DFT results

NbMnAs (P-62m) by r²SCAN (remark: the magnetic order is undecided) -> largest atomic moment 3.15 μB, magnetisation 0.23 T, size of the spin polarisation at Fermi level 23 %, lead of parallel spins over the best other order -195 meV per magnetic atom
Cs2GeTe3O12 (R-3m, No. 166) by r²SCAN -> calculated band gap 1.3 eV
AgAsSeS (Pc, No. 7) by r²SCAN -> density 5.41 g/cm³, energy above competing phases 25 meV/atom, cohesive energy 2.94 eV/atom
NaBrF2 (I-4m2, No. 119) by GGA-PBE -> density 2.32 g/cm³, cohesive energy 2.85 eV/atom